zinc-blende GaAs (F-43m), As on Ga's site, charge +1, spin 1/2, about Td symmetry, nucleus: Ga with 4 As at 2.45 to 2.46 Å, 6.18 Å from the atom with the most spin, mean of 12 alike
functional: HSE06
remark: the isotropic part lacks core polarization
principal value of A(⁶⁹Ga) closest to zero: -1.24 MHz
middle principal value of A(⁶⁹Ga) by magnitude: -1.25 MHz
gallium-69 hyperfine parameter along the principal axis of strongest coupling: -1.48 MHz